Relaxed structures from a DFT study of these cases:
- C on O's site with added H near the interface of amorphous Al2O3 on amorphous InGa3Zn2O8
- C on O's site near the interface of amorphous Al2O3 on amorphous InGa3Zn2O8

They can include metastable forms and reference structures, such as a clean host or a free molecule. Learned potentials proposed many of the starting structures, and made any amorphous part.

A periodic cell (Al52CGa30HIn10O157Zn20, charge +3), relaxed in r2SCAN:
271
Lattice="11 0 0 0 11 0 0 0 25.3497" pbc="T T T"
Ga 8.349 3.89 0.225
O 7.845 9.386 0.223
O 0.272 9.918 0.289
In 2.521 3.912 0.394
Zn 7.482 0.326 0.69
Zn 3.605 0.701 0.682
O 5.611 7.195 0.705
Ga 5.545 5.243 0.95
Ga 9.568 9.122 0.915
Ga 3.429 7.336 0.999
O 8.915 5.469 1.146
O 5.787 3.214 1.205
O 3.682 5.466 1.167
In 10.948 6.21 1.232
O 1.507 7.73 1.209
O 8.972 2.837 1.632
O 2.972 2.321 1.669
Zn 10.921 2.901 1.674
O 3.264 10.139 1.741
O 0.354 1.018 1.766
Zn 1.422 9.708 1.9
O 8.942 10.581 2.13
O 6.223 0.39 2.197
O 9.828 7.819 2.319
O 0.719 4.506 2.351
Ga 6.004 2.136 2.629
Zn 8.267 6.441 2.723
O 5.991 5.522 2.803
O 3.921 7.835 2.766
Ga 10.244 0.429 3.121
O 7.23 8.017 3.139
Zn 8.652 3.746 3.247
Ga 5.597 7.294 3.33
Ga 2.764 2.051 3.441
Ga 3.837 9.93 3.446
In 7.239 10.035 3.44
O 0.315 9.864 3.582
Zn 4.689 4.623 3.85
O 4.591 2.598 3.859
O 0.871 6.758 3.939
O 7.223 2.537 3.966
Ga 10.639 8.118 3.957
Ga 1.187 4.859 4.086
O 2.852 0.403 4.153
Zn 2.733 7.177 4.239
O 9.967 1.87 4.3
O 8.707 5.299 4.304
O 5.38 9.832 4.429
O 1.699 2.977 4.596
O 3.048 5.254 4.687
O 8.543 10.741 4.931
O 2.889 8.939 4.996
Zn 1.545 10.375 5.05
Ga 8.261 1.587 5.199
O 5.135 7.26 5.166
Ga 5.419 2.527 5.548
O 5.815 4.333 5.633
O 10.007 8.091 5.672
Zn 10.669 2.933 5.829
O 0.463 4.727 5.85
Ga 4.534 8.875 5.937
O 6.601 1.267 6.168
In 7.748 5.033 6.155
Zn 4.715 5.908 6.393
O 8.711 2.94 6.511
In 2.409 3.912 6.485
Zn 10.652 6.359 6.545
In 8.996 9.634 6.651
O 0.572 10.413 6.668
O 3.983 2.458 6.75
O 4.398 10.466 6.988
O 6.979 9.235 7.18
Ga 6.172 10.864 7.298
Zn 1.669 0.692 7.544
O 0.92 2.514 7.495
O 9.087 5.812 7.508
O 1.162 7.107 7.524
O 6.242 6.022 7.674
Ga 0.79 8.843 7.689
O 3.546 5.147 7.769
O 4.096 8.039 7.751
O 8.864 0.342 8.012
In 7.93 2.205 8.425
Ga 4.388 1.914 8.459
O 10.059 9.038 8.496
O 6.052 1.132 8.726
Zn 2.719 6.753 8.691
In 6.071 7.867 8.697
Ga 3.754 9.764 8.665
O 3.051 0.77 8.892
Ga 5.295 4.866 8.887
O 1.939 9.522 8.912
O 6.974 3.958 9.137
Ga 0.243 2.68 9.201
Zn 8.648 5.022 9.162
O 9.528 3.183 9.633
O 4.317 3.329 9.623
O 5.328 9.651 9.644
Ga 9.594 10.799 9.662
Ga 9.478 7.976 9.871
O 0.097 0.943 9.968
O 4.808 6.301 10.008
O 7.682 7.81 9.957
O 1.281 3.865 10.206
Zn 1.812 0.025 10.322
Zn 6.3 0.071 10.522
O 9.654 6.229 10.494
O 8.197 0.779 10.58
O 1.843 6.885 10.584
Ga 2.953 3.317 10.835
O 9.94 9.434 11.025
H 5.688 3.813 11.192
In 0.417 5.48 11.271
O 2.892 9.763 11.286
Zn 7.774 6.69 11.536
O 2.473 1.68 11.551
In 9.33 2.169 11.644
Ga 4.476 6.354 11.805
Ga 2.137 8.229 11.839
O 5.372 0.869 12.026
C 6.282 3.682 12.095
O 3.663 4.57 12.05
O 7.272 4.441 12.21
O 6.103 6.942 12.437
O 9.97 4.032 12.49
Zn 3.812 10.923 12.501
Ga 1.286 1.307 12.931
O 3.478 7.446 12.925
Ga 9.923 9.067 12.874
O 10.463 1.04 13.004
O 8.56 7.817 12.988
O 0.648 8.246 13.021
Ga 6.247 1.939 13.209
O 0.881 5.583 13.312
O 8.086 2.3 13.522
Ga 6.831 8.256 13.593
O 2.168 10.895 13.604
Zn 3.342 3.935 13.734
Al 8.474 4.122 13.691
O 6.685 10.048 13.738
O 1.459 2.85 13.89
Al 0.241 4.143 14.083
Al 0.838 7.034 14.329
O 9.8 9.939 14.508
O 7.661 5.49 14.649
Ga 9.652 0.81 14.77
Al 3.867 7.482 14.76
O 5.644 1.467 14.943
O 9.714 4.054 14.915
O 4.289 5.643 14.904
O 5.867 7.555 15.068
O 3.591 9.249 15.114
O 2.239 6.857 15.323
Al 2.222 10.395 15.289
Al 6.563 10.878 15.252
O 10.439 7.159 15.365
O 3.388 3.386 15.542
Al 5.997 5.728 15.497
O 1.089 4.351 15.77
Al 8.853 6.391 15.78
O 8.14 0.438 15.891
O 10.69 1.918 15.947
Al 1.6 2.555 15.877
Al 2.721 5.204 15.932
O 2.386 0.992 16.014
Al 10.084 8.878 16.018
O 0.81 9.582 16.043
Al 4.912 2.655 16.13
O 8.378 8.129 16.094
O 5.966 4.067 16.303
O 5.906 9.786 16.456
Al 9.768 3.45 16.591
Al 6.707 8.16 16.752
Al 4.263 9.305 16.8
O 9.045 5.123 17.038
O 8.133 2.814 17.107
O 6.805 6.29 17.098
O 4.26 7.603 17.101
Al 7.352 4.412 17.409
O 3 10.199 17.502
Al 8.052 1.131 17.556
O 4.498 1.895 17.616
O 2.763 5.295 17.669
O 1.714 2.602 17.779
Al 1.276 9.593 17.789
Al 2.837 1.022 17.906
O 10.338 9.077 18.074
Al 3.041 6.979 18.209
O 10.468 3.432 18.254
O 1.566 7.939 18.262
O 6.648 0.508 18.368
O 9.535 0.768 18.442
Al 1.377 4.346 18.422
O 6.975 8.473 18.478
O 1.075 0.207 18.558
Al 0.088 1.771 18.553
O 0.255 5.708 18.552
Al 9.593 5.06 18.985
Al 7.38 6.793 18.991
Al 10.909 7.403 18.976
O 7.588 4.791 19.123
O 9.134 6.857 19.109
Al 5.287 1.492 19.212
Al 9.612 10.214 19.335
Al 6.494 9.937 19.52
O 3.539 0.913 19.627
O 4.77 9.324 19.556
O 3.568 6.782 19.847
O 6.089 2.861 20.132
O 2.001 4.257 20.13
O 6.057 6.425 20.118
O 0.628 1.882 20.249
O 8.136 10.127 20.224
Al 1.135 0.138 20.486
O 5.802 0.406 20.649
Al 6.235 4.667 20.553
Al 4.989 7.823 20.61
O 2.236 9.736 20.578
O 9.915 4.697 20.695
O 0.338 7.456 20.689
Al 3.921 10.458 20.679
O 10.604 10.285 20.752
Al 3.066 5.49 20.908
Al 1.416 3.015 21.284
O 4.492 4.563 21.405
O 6.389 8.724 21.379
Al 6.691 1.766 21.502
Al 0.181 5.809 21.596
Al 1.854 8.154 21.555
O 3.724 8.245 21.886
Al 7.759 9.622 21.889
O 8.366 2.347 21.959
O 7.29 4.869 22.037
O 1.936 6.26 22.009
Al 8.965 4.193 22.141
O 1.118 0.403 22.276
O 2.795 2.426 22.263
O 0.535 3.986 22.421
O 4.017 10.934 22.493
Al 10.745 10.185 22.594
Al 4.241 3.352 22.669
O 9.218 9.064 22.721
O 7.224 0.133 22.843
O 9.896 6.017 22.807
O 5.728 2.421 22.854
O 0.929 8.837 23.045
Al 2.585 0.808 23.062
Al 6.663 5.767 23.437
O 5.1 6.416 23.379
Al 8.578 1.423 23.485
Al 9.343 7.474 23.55
Al 4.289 7.922 23.494
Al 5.484 10.83 23.521
O 10.057 0.499 23.879
O 9.325 3.721 23.94
O 7.661 7.128 24.008
Al 0.084 3.989 24.086
O 5.504 9.144 24.076
O 4.122 3.485 24.423
O 2.163 0.561 24.715
O 2.969 8.037 24.653
Al 5.773 2.605 24.775
O 6.692 4.588 24.819
Al 1.134 8.406 24.793
O 5.207 0.858 24.93
O 7.592 1.941 24.882
O 0.963 5.189 25.014
O 10.339 7.725 24.998
Al 6.659 8.198 25.046
O 0.577 2.621 25.094
Al 0.453 0.773 25.237

A periodic cell (Al52CGa30HIn10O157Zn20, charge +1), relaxed in r2SCAN:
271
Lattice="11 0 0 0 11 0 0 0 25.3497" pbc="T T T"
Ga 8.376 3.893 0.242
O 7.881 9.372 0.236
O 0.302 9.908 0.299
In 2.533 3.893 0.434
Zn 7.578 0.336 0.705
Zn 3.632 0.652 0.687
O 5.631 7.18 0.748
Ga 9.602 9.084 0.934
Ga 5.551 5.221 0.98
Ga 3.442 7.33 1.026
O 5.8 3.181 1.221
O 3.693 5.459 1.167
O 8.954 5.459 1.154
In 10.984 6.185 1.235
O 1.52 7.718 1.209
O 8.984 2.812 1.633
O 3.007 2.277 1.671
Zn 10.928 2.879 1.701
O 3.303 10.081 1.736
O 0.378 0.997 1.784
Zn 1.452 9.684 1.924
O 6.265 0.341 2.149
O 8.994 10.549 2.137
O 0.784 4.477 2.33
O 9.866 7.78 2.331
Ga 6.004 2.07 2.633
O 5.994 5.475 2.826
Zn 8.303 6.363 2.774
O 3.93 7.797 2.805
O 7.266 7.958 3.136
Ga 10.294 0.374 3.159
Zn 8.662 3.605 3.32
Ga 5.621 7.254 3.349
Ga 2.79 1.993 3.446
In 7.279 9.988 3.415
Ga 3.851 9.84 3.467
O 0.365 9.814 3.612
O 4.615 2.507 3.885
Zn 4.751 4.544 3.927
O 0.955 6.729 3.925
O 7.232 2.392 3.98
Ga 10.694 8.06 3.97
O 2.846 0.327 4.12
Ga 1.258 4.82 4.082
O 9.941 1.817 4.295
O 8.686 5.192 4.327
Zn 2.804 7.144 4.383
O 5.435 9.78 4.383
O 1.721 2.939 4.563
O 3.092 5.201 4.721
O 8.577 10.636 4.947
O 3.002 8.918 5.078
Zn 1.615 10.312 5.13
O 5.169 7.202 5.182
Ga 8.241 1.464 5.261
Ga 5.42 2.394 5.602
O 9.972 7.949 5.641
O 5.835 4.214 5.655
Zn 10.667 2.875 5.805
O 0.475 4.669 5.815
Ga 4.742 8.875 5.99
In 7.738 4.96 6.208
O 6.615 1.165 6.263
Zn 4.726 5.849 6.421
O 8.722 2.832 6.526
In 2.377 3.841 6.544
Zn 10.656 6.258 6.583
In 8.907 9.427 6.642
O 0.497 10.305 6.645
O 3.962 2.414 6.765
O 4.532 10.456 7.02
O 6.87 9.033 7.085
O 0.854 2.406 7.398
O 9.121 5.66 7.532
O 1.204 7.047 7.451
Ga 6.318 10.763 7.575
Zn 1.496 0.571 7.687
O 6.233 5.933 7.681
Ga 0.762 8.756 7.683
O 3.547 5.098 7.78
O 4.149 8.008 7.81
O 8.478 0.095 8.059
In 7.868 2.214 8.428
Ga 4.341 1.876 8.48
O 10.026 8.919 8.494
Ga 3.794 9.751 8.635
Zn 2.746 6.728 8.699
O 6.022 1.197 8.82
In 6.085 7.755 8.797
O 1.958 9.463 8.847
O 3.044 0.684 8.895
Ga 5.276 4.798 8.956
Ga 0.151 2.611 9.124
O 6.964 3.956 9.225
Zn 8.596 5.109 9.29
O 5.494 9.725 9.532
O 0.056 0.747 9.616
O 9.448 3.076 9.589
O 4.282 3.265 9.684
Ga 9.467 10.706 9.66
O 1.341 3.812 9.813
O 7.821 7.35 9.843
Ga 9.6 7.81 9.919
O 4.816 6.274 10.028
Zn 1.735 10.879 10.292
O 1.818 6.935 10.497
Zn 6.232 0.17 10.643
O 8.159 0.722 10.632
O 9.892 6.112 10.55
Ga 2.814 3.187 10.791
O 9.879 9.362 11.022
In 0.714 5.298 11.242
O 2.942 9.702 11.261
O 2.182 1.551 11.429
H 5.666 3.926 11.373
In 9.115 2.244 11.668
Zn 7.831 6.666 11.692
Ga 2.229 8.136 11.827
Ga 4.801 6.296 11.88
O 5.165 1.08 12.007
O 2.896 4.476 12.059
O 10.55 3.632 12.172
O 6.134 7.537 12.17
C 5.835 4.461 12.315
O 7.251 4.814 12.346
Zn 3.608 0.076 12.421
Ga 1.04 1.353 12.868
O 3.54 7.306 12.899
Ga 9.977 9.079 12.894
O 10.22 0.968 13.01
O 0.717 8.29 13.039
O 8.604 7.85 13.113
Ga 5.894 2.297 13.15
O 7.736 2.509 13.339
O 0.58 5.625 13.342
O 1.973 10.926 13.527
Zn 4.02 4.283 13.577
Ga 6.851 8.459 13.569
O 6.712 10.241 13.69
Al 8.067 4.208 13.846
Al 0.151 4.023 13.86
O 1.304 2.702 14.013
Al 0.74 7.033 14.313
O 9.866 9.921 14.568
O 9.582 3.937 14.673
Al 3.803 7.498 14.709
Ga 9.708 0.76 14.833
O 7.577 5.601 14.837
O 5.571 1.634 14.946
O 4.31 5.731 14.97
O 3.501 9.276 15.045
O 5.888 7.678 15.051
Al 6.523 0.079 15.181
O 2.183 6.818 15.246
Al 2.143 10.443 15.182
O 3.333 3.494 15.434
O 10.441 7.229 15.462
Al 5.947 5.889 15.652
O 8.123 0.533 15.847
Al 1.596 2.531 15.804
O 0.887 4.29 15.84
Al 2.585 5.159 15.849
Al 8.821 6.54 15.832
O 2.442 0.978 16.003
O 10.686 1.874 16.03
Al 4.829 2.796 16.135
O 8.392 8.271 16.133
Al 10.131 8.929 16.088
O 0.845 9.639 16.095
O 5.928 4.182 16.405
O 5.864 9.933 16.38
Al 9.932 3.578 16.458
Al 6.717 8.337 16.709
Al 4.233 9.37 16.681
O 8.222 2.901 17.019
O 9.11 5.189 16.965
O 4.249 7.67 17.042
O 6.846 6.44 17.155
Al 7.428 4.448 17.37
Al 8.096 1.238 17.502
O 4.482 2.001 17.623
O 2.722 5.324 17.592
O 3.084 10.225 17.594
O 1.733 2.603 17.747
Al 1.359 9.635 17.814
Al 2.863 1.059 17.892
O 10.356 9.121 18.098
O 10.499 3.489 18.224
Al 3.056 6.991 18.157
O 6.673 0.633 18.326
O 1.587 7.965 18.254
Al 1.353 4.356 18.374
O 6.975 8.616 18.44
O 9.522 0.799 18.452
Al 0.096 1.804 18.489
O 1.093 0.237 18.56
O 0.271 5.753 18.585
Al 7.389 6.904 18.928
Al 9.603 5.1 18.965
Al 10.925 7.452 18.966
O 7.638 4.83 19.083
O 9.142 6.916 19.066
Al 5.295 1.601 19.2
Al 9.597 10.245 19.346
Al 6.512 10.102 19.422
O 3.573 0.971 19.63
O 4.862 9.38 19.667
O 3.613 6.806 19.796
O 6.111 2.951 20.121
O 2.026 4.265 20.086
O 6.109 6.494 20.087
O 0.626 1.917 20.217
O 8.108 10.1 20.238
Al 1.126 0.178 20.476
Al 6.284 4.745 20.532
O 5.864 0.503 20.622
O 2.25 9.774 20.573
O 9.915 4.741 20.681
O 0.331 7.522 20.686
Al 5.04 7.863 20.664
Al 3.927 10.517 20.673
Al 3.078 5.517 20.849
O 10.592 10.333 20.761
Al 1.427 3.043 21.254
O 4.51 4.623 21.394
Al 6.703 1.86 21.49
Al 0.173 5.853 21.559
Al 1.865 8.18 21.551
O 6.384 8.629 21.619
O 1.928 6.265 21.949
O 3.715 8.218 21.904
Al 7.748 9.6 21.912
O 8.384 2.368 21.975
O 7.315 4.906 22.039
Al 9.002 4.24 22.158
O 1.141 0.434 22.267
O 2.813 2.467 22.252
O 0.517 3.981 22.403
O 4.047 10.956 22.477
Al 10.76 10.202 22.598
Al 4.253 3.417 22.672
O 9.236 9.072 22.724
O 5.747 2.488 22.848
O 9.898 6.05 22.78
O 7.235 0.118 22.867
O 0.954 8.86 23.047
Al 2.611 0.843 23.056
O 5.11 6.4 23.432
Al 8.569 1.387 23.473
Al 6.681 5.771 23.465
Al 4.309 7.914 23.511
Al 5.501 10.808 23.532
Al 9.346 7.487 23.561
O 10.07 0.494 23.878
O 9.347 3.775 23.956
Al 0.113 3.968 24.085
O 7.68 7.121 24.056
O 5.48 9.149 24.163
O 4.126 3.5 24.431
O 2.183 0.558 24.705
O 2.979 8.015 24.661
Al 5.781 2.611 24.778
O 6.707 4.576 24.84
Al 1.157 8.403 24.798
O 5.193 0.879 24.895
O 7.613 1.934 24.875
O 0.993 5.173 25.001
O 10.368 7.716 24.995
O 0.582 2.602 25.105
Al 6.668 8.194 25.089
Al 0.478 0.759 25.254

A periodic cell (Al52CGa30HIn10O157Zn20, charge +2, net moment 1 μB), relaxed in r2SCAN:
271
Lattice="11 0 0 0 11 0 0 0 25.3497" pbc="T T T"
Ga 8.372 3.904 0.222
O 7.868 9.4 0.222
O 0.289 9.917 0.286
In 2.526 3.91 0.43
Zn 7.544 0.347 0.716
Zn 3.63 0.683 0.686
O 5.609 7.197 0.709
Ga 9.586 9.113 0.919
Ga 5.551 5.239 0.956
Ga 3.449 7.339 0.996
O 5.801 3.21 1.202
O 3.692 5.469 1.173
O 8.95 5.46 1.168
O 1.524 7.733 1.203
In 10.984 6.205 1.256
O 8.999 2.825 1.604
O 2.992 2.294 1.669
Zn 10.935 2.88 1.675
O 3.293 10.116 1.736
O 0.383 1.002 1.762
Zn 1.445 9.699 1.899
O 8.969 10.572 2.141
O 6.253 0.368 2.196
O 0.786 4.467 2.316
O 9.845 7.815 2.316
Ga 6.023 2.119 2.618
Zn 8.289 6.436 2.74
O 6.002 5.51 2.802
O 3.927 7.817 2.776
Ga 10.289 0.397 3.128
O 7.237 8.008 3.1
Zn 8.673 3.744 3.22
Ga 5.611 7.282 3.336
Ga 2.786 2.007 3.441
Ga 3.847 9.875 3.45
In 7.264 10.017 3.462
O 0.351 9.834 3.584
O 4.609 2.565 3.84
O 7.278 2.525 3.903
Zn 4.715 4.598 3.862
O 0.881 6.708 3.864
Ga 10.664 8.085 3.959
Ga 1.22 4.806 4.071
O 2.863 0.352 4.153
Zn 2.732 7.13 4.244
O 9.991 1.835 4.283
O 8.714 5.279 4.3
O 5.398 9.749 4.418
O 1.72 2.939 4.578
O 3.06 5.218 4.676
O 2.901 8.887 5.006
O 8.584 10.692 4.961
Zn 1.568 10.331 5.085
Ga 8.266 1.55 5.15
O 5.162 7.191 5.166
Ga 5.389 2.477 5.545
O 5.835 4.268 5.622
O 10.019 8.033 5.655
Zn 10.672 2.885 5.824
O 0.463 4.682 5.815
Ga 4.548 8.791 5.945
O 6.572 1.164 6.004
In 7.761 4.985 6.158
Zn 4.741 5.844 6.411
O 8.698 2.865 6.483
In 2.388 3.877 6.512
Zn 10.665 6.307 6.556
O 3.955 2.399 6.722
In 9.073 9.598 6.704
O 0.533 10.314 6.67
O 4.44 10.397 6.966
O 7.043 9.181 7.216
Ga 6.221 10.807 7.194
O 0.897 2.442 7.437
O 1.261 7.02 7.426
O 9.118 5.719 7.489
Zn 1.588 0.619 7.576
O 6.269 5.955 7.669
Ga 0.791 8.722 7.69
O 3.579 5.081 7.758
O 4.162 7.976 7.752
O 8.838 0.282 8.118
Ga 4.378 1.849 8.423
In 7.98 2.229 8.43
O 10.074 8.837 8.466
O 6.082 1.114 8.584
Ga 3.797 9.706 8.639
Zn 2.772 6.681 8.674
In 6.129 7.783 8.739
O 3.06 0.684 8.856
Ga 5.376 4.803 8.94
O 1.98 9.43 8.855
Ga 0.292 2.692 9.187
O 7.05 3.949 9.179
Zn 8.654 5.139 9.238
O 9.582 3.213 9.577
O 4.409 3.255 9.592
O 5.371 9.572 9.65
O 1.492 3.951 9.831
Ga 9.529 10.938 9.818
O 0.14 0.912 9.851
Ga 9.463 7.916 9.918
O 4.841 6.242 10.021
O 7.721 7.389 9.993
Zn 1.743 10.923 10.227
Zn 6.359 0.062 10.302
O 9.889 6.214 10.488
O 8.112 0.948 10.64
O 1.973 6.857 10.568
Ga 3.001 3.348 10.742
O 9.806 9.48 10.999
In 0.617 5.369 11.183
O 2.809 9.747 11.265
H 5.698 2.798 11.442
O 4.929 0.873 11.456
O 2.339 1.775 11.477
In 9.074 2.621 11.652
Zn 7.812 6.391 11.748
Ga 4.474 6.33 11.822
Ga 2.109 8.199 11.831
O 3.612 4.571 12.045
C 5.456 1.952 12.087
O 10.934 3.532 12.188
O 8.057 4.463 12.203
Zn 3.395 0.147 12.391
O 6.076 7.025 12.449
Ga 0.942 1.616 12.716
O 10.171 1.11 12.868
O 3.456 7.465 12.919
Ga 9.886 9.181 12.866
O 8.456 7.991 12.99
O 0.603 8.338 13.002
O 0.779 5.687 13.284
O 1.827 0.112 13.509
Ga 6.463 1.394 13.584
Ga 6.747 8.404 13.565
Zn 3.425 3.664 13.656
O 8.04 2.328 13.878
Al 0.316 4.135 13.935
Al 8.163 4.171 13.911
O 6.617 10.402 13.9
O 1.571 2.823 13.979
Al 0.735 7.102 14.302
O 9.742 10.062 14.484
Ga 9.543 0.959 14.692
O 9.72 4.183 14.678
Al 3.758 7.536 14.736
O 7.52 5.598 14.769
O 4.242 5.741 14.947
O 5.812 7.715 15.063
O 3.423 9.342 15.064
Al 2.043 10.517 15.136
O 5.676 1.458 15.301
O 2.139 6.894 15.294
O 10.352 7.32 15.345
O 3.391 3.447 15.561
Al 5.886 5.852 15.587
Al 6.572 10.94 15.633
O 10.671 2.01 15.845
O 0.999 4.352 15.779
Al 8.787 6.555 15.768
Al 1.593 2.552 15.855
Al 2.663 5.231 15.867
O 2.398 0.99 16.041
Al 10.003 9.038 16.004
O 8.219 0.406 16.051
O 8.288 8.277 16.102
O 0.737 9.703 16.051
Al 4.879 2.755 16.256
Al 9.901 3.623 16.445
O 5.929 4.169 16.388
O 5.772 9.795 16.598
Al 4.101 9.354 16.731
Al 6.628 8.221 16.806
O 9.077 5.238 16.944
O 8.214 2.931 16.986
O 4.172 7.654 17.04
O 6.773 6.398 17.142
Al 7.407 4.49 17.362
Al 8.111 1.299 17.597
O 2.722 5.34 17.617
O 2.986 10.229 17.643
O 4.416 2.019 17.734
O 1.686 2.628 17.775
Al 1.241 9.669 17.786
Al 2.808 1.052 17.95
O 10.302 9.172 18.097
O 10.472 3.521 18.2
Al 2.988 7.017 18.182
O 1.523 7.999 18.235
O 6.648 0.639 18.317
Al 1.365 4.392 18.397
O 9.523 0.899 18.548
O 6.97 8.543 18.514
O 1.038 0.273 18.585
Al 0.082 1.866 18.585
O 0.262 5.77 18.576
Al 9.603 5.108 18.977
Al 7.385 6.855 18.993
Al 10.892 7.471 18.972
O 7.63 4.837 19.083
O 9.135 6.908 19.09
Al 5.252 1.578 19.263
Al 9.597 10.299 19.364
Al 6.491 10.062 19.454
O 4.818 9.377 19.637
O 3.512 0.948 19.698
O 3.576 6.829 19.808
O 6.109 2.93 20.145
O 2.02 4.291 20.104
O 6.069 6.459 20.111
O 8.105 10.149 20.23
O 0.625 1.947 20.276
Al 1.127 0.191 20.5
O 5.85 0.481 20.631
Al 6.249 4.717 20.558
Al 5.024 7.864 20.643
O 2.208 9.759 20.586
O 9.919 4.729 20.684
O 0.319 7.513 20.689
Al 3.884 10.466 20.7
O 10.584 10.356 20.782
Al 3.074 5.537 20.872
Al 1.443 3.073 21.288
O 4.493 4.612 21.4
Al 6.71 1.826 21.512
O 6.394 8.666 21.535
Al 0.173 5.855 21.577
Al 1.845 8.184 21.555
O 3.717 8.263 21.89
Al 7.752 9.627 21.9
O 8.384 2.378 21.975
O 7.305 4.907 22.039
O 1.931 6.292 21.971
Al 8.989 4.243 22.153
O 1.14 0.434 22.289
O 2.809 2.474 22.279
O 0.541 4.032 22.417
O 4.038 10.961 22.489
Al 10.753 10.212 22.609
Al 4.251 3.415 22.684
O 9.224 9.088 22.727
O 9.88 6.054 22.779
O 7.229 0.15 22.851
O 5.74 2.479 22.856
O 0.934 8.858 23.049
Al 2.609 0.848 23.068
Al 6.675 5.793 23.45
O 5.103 6.422 23.387
Al 8.581 1.418 23.483
Al 4.303 7.935 23.496
Al 5.497 10.832 23.531
Al 9.342 7.5 23.557
O 10.068 0.51 23.885
O 9.35 3.768 23.945
O 7.67 7.142 24.043
Al 0.112 3.995 24.091
O 5.488 9.163 24.127
O 4.131 3.516 24.439
O 2.974 8.03 24.645
O 2.186 0.56 24.715
Al 5.782 2.62 24.776
O 6.711 4.604 24.825
Al 1.144 8.405 24.793
O 5.207 0.882 24.915
O 7.606 1.949 24.878
O 0.984 5.199 25.014
O 10.354 7.722 24.997
O 0.599 2.618 25.085
Al 6.664 8.217 25.072
Al 0.478 0.771 25.238
